Computed values

[PET-OMat-S (machine-learned potential)] Fe2Co2PtNi (P6mm), 1/1 superlattice: elastic Debye temperature = 361.4 K
[SevenNet-0 (machine-learned potential)] Ti4SnSb (P-6m2), 1/1 superlattice: elastic Debye temperature = 232.5 K
[PET-OMat-S (machine-learned potential)] Ni2BiSb (Amm2): elastic Debye temperature = 216.2 K
[PET-OMat-S (machine-learned potential)] ordered AgAl0.5In0.5Se2 (Pm), 1/1 superlattice: elastic Debye temperature = 178.5 K